Crystal	Space group	Method	Result
SrMgIn<sub>11</sub>	C2/m	r2SCAN	ε<sub>2</sub> at 0.5 eV excluding the intraband (Drude) term 170; ε<sub>2</sub> at 0.75 eV excluding the intraband (Drude) term 118; ε<sub>2</sub> at 1 eV excluding the intraband (Drude) term 96; ε<sub>2</sub> at 1.25 eV excluding the intraband (Drude) term 60; ε<sub>2</sub> at 1.5 eV excluding the intraband (Drude) term 40; ε<sub>2</sub> at 2 eV excluding the intraband (Drude) term 23
Ba<sub>2</sub>NiPt	R3m	r2SCAN+rVV10	ε<sub>2</sub> at 0.5 eV excluding the intraband (Drude) term 31; ε<sub>2</sub> at 0.75 eV excluding the intraband (Drude) term 20; ε<sub>2</sub> at 1 eV excluding the intraband (Drude) term 16; ε<sub>2</sub> at 1.25 eV excluding the intraband (Drude) term 17; ε<sub>2</sub> at 1.5 eV excluding the intraband (Drude) term 15; ε<sub>2</sub> at 2 eV excluding the intraband (Drude) term 12
Zr<sub>4</sub>SnC<sub>2</sub>Bi	P-6m2	r2SCAN	ε<sub>2</sub> at 3 eV excluding the intraband (Drude) term 12; ε<sub>2</sub> at 5 eV excluding the intraband (Drude) term 11
Pd6Cu5Se	Immm	r2SCAN	ε<sub>2</sub> at 3 eV excluding the intraband (Drude) term 11; ε<sub>2</sub> at 5 eV excluding the intraband (Drude) term 6.0
silver antimony telluride	R-3m	r2SCAN+rVV10	ε<sub>2</sub> at 3 eV excluding the intraband (Drude) term 14; ε<sub>2</sub> at 5 eV excluding the intraband (Drude) term 2.0
MgZn2-type TbTc<sub>2</sub>	-	r2SCAN	ε<sub>2</sub> at 3 eV excluding the intraband (Drude) term 18; ε<sub>2</sub> at 5 eV excluding the intraband (Drude) term 7.8
ZrTa	P4/nmm	r2SCAN	ε<sub>2</sub> at 3 eV excluding the intraband (Drude) term 13; ε<sub>2</sub> at 5 eV excluding the intraband (Drude) term 17
Ca<sub>3</sub>YSb<sub>2</sub>	Immm	r2SCAN+rVV10	ε<sub>2</sub> at 3 eV excluding the intraband (Drude) term 13; ε<sub>2</sub> at 5 eV excluding the intraband (Drude) term 7.5
CuTe2	P-3m1	r2SCAN+rVV10	ε<sub>2</sub> at 0.5 eV excluding the intraband (Drude) term 60; ε<sub>2</sub> at 0.75 eV excluding the intraband (Drude) term 56; ε<sub>2</sub> at 1 eV excluding the intraband (Drude) term 62; ε<sub>2</sub> at 1.25 eV excluding the intraband (Drude) term 49; ε<sub>2</sub> at 1.5 eV excluding the intraband (Drude) term 25; ε<sub>2</sub> at 2 eV excluding the intraband (Drude) term 10
SrInBi<sub>4</sub>	Cmcm	r2SCAN+rVV10	ε<sub>2</sub> at 0.5 eV excluding the intraband (Drude) term 124; ε<sub>2</sub> at 0.75 eV excluding the intraband (Drude) term 68; ε<sub>2</sub> at 1 eV excluding the intraband (Drude) term 52; ε<sub>2</sub> at 1.25 eV excluding the intraband (Drude) term 38; ε<sub>2</sub> at 1.5 eV excluding the intraband (Drude) term 32; ε<sub>2</sub> at 2 eV excluding the intraband (Drude) term 18
La<sub>2</sub>Pt<sub>4</sub>CuGa<sub>3</sub>	P-4m2	r2SCAN	ε<sub>2</sub> at 0.5 eV excluding the intraband (Drude) term 84; ε<sub>2</sub> at 0.75 eV excluding the intraband (Drude) term 54; ε<sub>2</sub> at 1 eV excluding the intraband (Drude) term 35; ε<sub>2</sub> at 1.25 eV excluding the intraband (Drude) term 28; ε<sub>2</sub> at 1.5 eV excluding the intraband (Drude) term 22; ε<sub>2</sub> at 2 eV excluding the intraband (Drude) term 15
Pd<sub>7</sub>AgGe<sub>2</sub>	I4/mmm	r2SCAN	ε<sub>2</sub> at 0.5 eV excluding the intraband (Drude) term 68; ε<sub>2</sub> at 0.75 eV excluding the intraband (Drude) term 44; ε<sub>2</sub> at 1 eV excluding the intraband (Drude) term 36; ε<sub>2</sub> at 1.25 eV excluding the intraband (Drude) term 34; ε<sub>2</sub> at 1.5 eV excluding the intraband (Drude) term 24; ε<sub>2</sub> at 2 eV excluding the intraband (Drude) term 14
ScNi<sub>2</sub>Pd	P4/mmm	r2SCAN	ε<sub>2</sub> at 0.5 eV excluding the intraband (Drude) term 19; ε<sub>2</sub> at 0.75 eV excluding the intraband (Drude) term 22; ε<sub>2</sub> at 1 eV excluding the intraband (Drude) term 17; ε<sub>2</sub> at 1.25 eV excluding the intraband (Drude) term 19; ε<sub>2</sub> at 1.5 eV excluding the intraband (Drude) term 27; ε<sub>2</sub> at 2 eV excluding the intraband (Drude) term 35
Mg<sub>3</sub>TiPd<sub>12</sub>	P4/mmm	r2SCAN	ε<sub>2</sub> at 3 eV excluding the intraband (Drude) term 15; ε<sub>2</sub> at 5 eV excluding the intraband (Drude) term 4.9
NbRhIrPt	Pmmm	r2SCAN	ε<sub>2</sub> at 3 eV excluding the intraband (Drude) term 38; ε<sub>2</sub> at 5 eV excluding the intraband (Drude) term 8.8
Y<sub>4</sub>RhPd<sub>2</sub>	R-3m	r2SCAN	ε<sub>2</sub> at 3 eV excluding the intraband (Drude) term 6.9; ε<sub>2</sub> at 5 eV excluding the intraband (Drude) term 9.7
SnTaS<sub>4</sub>	C2/m	r2SCAN+rVV10	ε<sub>2</sub> at 0.5 eV excluding the intraband (Drude) term 5.7; ε<sub>2</sub> at 0.75 eV excluding the intraband (Drude) term 2.6; ε<sub>2</sub> at 1 eV excluding the intraband (Drude) term 4.5; ε<sub>2</sub> at 1.25 eV excluding the intraband (Drude) term 10; ε<sub>2</sub> at 1.5 eV excluding the intraband (Drude) term 8.9; ε<sub>2</sub> at 2 eV excluding the intraband (Drude) term 6.7
Ba<sub>2</sub>Pt<sub>4</sub>Ga<sub>3</sub>Bi	P-4m2	r2SCAN	ε<sub>2</sub> at 0.5 eV excluding the intraband (Drude) term 71; ε<sub>2</sub> at 0.75 eV excluding the intraband (Drude) term 48; ε<sub>2</sub> at 1 eV excluding the intraband (Drude) term 33; ε<sub>2</sub> at 1.25 eV excluding the intraband (Drude) term 28; ε<sub>2</sub> at 1.5 eV excluding the intraband (Drude) term 25; ε<sub>2</sub> at 2 eV excluding the intraband (Drude) term 15
Sr2Pd4CuSn3	P-4m2	r2SCAN	ε<sub>2</sub> at 0.5 eV excluding the intraband (Drude) term 70; ε<sub>2</sub> at 0.75 eV excluding the intraband (Drude) term 47; ε<sub>2</sub> at 1 eV excluding the intraband (Drude) term 27; ε<sub>2</sub> at 1.25 eV excluding the intraband (Drude) term 18; ε<sub>2</sub> at 1.5 eV excluding the intraband (Drude) term 14; ε<sub>2</sub> at 2 eV excluding the intraband (Drude) term 7.8
TiNbTe<sub>4</sub>	P2/m	r2SCAN+rVV10	ε<sub>2</sub> at 0.5 eV excluding the intraband (Drude) term 33; ε<sub>2</sub> at 0.75 eV excluding the intraband (Drude) term 23; ε<sub>2</sub> at 1 eV excluding the intraband (Drude) term 12; ε<sub>2</sub> at 1.25 eV excluding the intraband (Drude) term 11; ε<sub>2</sub> at 1.5 eV excluding the intraband (Drude) term 9.5; ε<sub>2</sub> at 2 eV excluding the intraband (Drude) term 5.8
Zr<sub>3</sub>NbC<sub>2</sub>N<sub>2</sub>	R-3m	r2SCAN	ε<sub>2</sub> at 3 eV excluding the intraband (Drude) term 3.9; ε<sub>2</sub> at 5 eV excluding the intraband (Drude) term 11
Cu<sub>2</sub>MgSbS<sub>4</sub>	I-42m	r2SCAN	ε<sub>2</sub> at 0.5 eV excluding the intraband (Drude) term 0.82; ε<sub>2</sub> at 0.75 eV excluding the intraband (Drude) term 4.4; ε<sub>2</sub> at 1 eV excluding the intraband (Drude) term 6.2; ε<sub>2</sub> at 1.25 eV excluding the intraband (Drude) term 3.9; ε<sub>2</sub> at 1.5 eV excluding the intraband (Drude) term 3.9; ε<sub>2</sub> at 2 eV excluding the intraband (Drude) term 2.9
Ca<sub>2</sub>YScSe<sub>4</sub>	P2/m	r2SCAN	ε<sub>2</sub> at 0.5 eV excluding the intraband (Drude) term 1.5; ε<sub>2</sub> at 0.75 eV excluding the intraband (Drude) term 1.0; ε<sub>2</sub> at 1 eV excluding the intraband (Drude) term 2.9; ε<sub>2</sub> at 1.25 eV excluding the intraband (Drude) term 6.0; ε<sub>2</sub> at 1.5 eV excluding the intraband (Drude) term 3.4; ε<sub>2</sub> at 2 eV excluding the intraband (Drude) term 1.7
VNiGa	I4mm	r2SCAN	ε<sub>2</sub> at 3 eV excluding the intraband (Drude) term 18; ε<sub>2</sub> at 5 eV excluding the intraband (Drude) term 9.6
La3Ni2In3	P-62m	r2SCAN	ε<sub>2</sub> at 0.5 eV excluding the intraband (Drude) term 54; ε<sub>2</sub> at 0.75 eV excluding the intraband (Drude) term 45; ε<sub>2</sub> at 1 eV excluding the intraband (Drude) term 42; ε<sub>2</sub> at 1.25 eV excluding the intraband (Drude) term 36; ε<sub>2</sub> at 1.5 eV excluding the intraband (Drude) term 29; ε<sub>2</sub> at 2 eV excluding the intraband (Drude) term 17
antiperovskite Sc<sub>3</sub>TlC	-	r2SCAN	ε<sub>2</sub> at 0.5 eV excluding the intraband (Drude) term 21; ε<sub>2</sub> at 0.75 eV excluding the intraband (Drude) term 17; ε<sub>2</sub> at 1 eV excluding the intraband (Drude) term 14; ε<sub>2</sub> at 1.25 eV excluding the intraband (Drude) term 13; ε<sub>2</sub> at 1.5 eV excluding the intraband (Drude) term 13; ε<sub>2</sub> at 2 eV excluding the intraband (Drude) term 20
Fe3Ge	Fm-3m	r2SCAN	ε<sub>2</sub> at 3 eV excluding the intraband (Drude) term 11; ε<sub>2</sub> at 5 eV excluding the intraband (Drude) term 6.7
Ba<sub>3</sub>Pt<sub>2</sub>Sb<sub>3</sub>	Cmcm	r2SCAN+rVV10	ε<sub>2</sub> at 0.5 eV excluding the intraband (Drude) term 12; ε<sub>2</sub> at 0.75 eV excluding the intraband (Drude) term 9.5; ε<sub>2</sub> at 1 eV excluding the intraband (Drude) term 11; ε<sub>2</sub> at 1.25 eV excluding the intraband (Drude) term 15; ε<sub>2</sub> at 1.5 eV excluding the intraband (Drude) term 14; ε<sub>2</sub> at 2 eV excluding the intraband (Drude) term 15
CaAu8Zn2	C2/m	r2SCAN	ε<sub>2</sub> at 3 eV excluding the intraband (Drude) term 7.2; ε<sub>2</sub> at 5 eV excluding the intraband (Drude) term 4.9
Nb<sub>2</sub>Cr<sub>3</sub>Ga	R-3m	r2SCAN	ε<sub>2</sub> at 0.5 eV excluding the intraband (Drude) term 77; ε<sub>2</sub> at 0.75 eV excluding the intraband (Drude) term 59; ε<sub>2</sub> at 1 eV excluding the intraband (Drude) term 55; ε<sub>2</sub> at 1.25 eV excluding the intraband (Drude) term 45; ε<sub>2</sub> at 1.5 eV excluding the intraband (Drude) term 38; ε<sub>2</sub> at 2 eV excluding the intraband (Drude) term 32
Y<sub>5</sub>GeBi<sub>4</sub>	I4/m	r2SCAN+rVV10	ε<sub>2</sub> at 0.5 eV excluding the intraband (Drude) term 12; ε<sub>2</sub> at 0.75 eV excluding the intraband (Drude) term 26; ε<sub>2</sub> at 1 eV excluding the intraband (Drude) term 20; ε<sub>2</sub> at 1.25 eV excluding the intraband (Drude) term 15; ε<sub>2</sub> at 1.5 eV excluding the intraband (Drude) term 11; ε<sub>2</sub> at 2 eV excluding the intraband (Drude) term 8.8
WFe<sub>2</sub>Ir	I-4m2	r2SCAN	ε<sub>2</sub> at 3 eV excluding the intraband (Drude) term 28; ε<sub>2</sub> at 5 eV excluding the intraband (Drude) term 11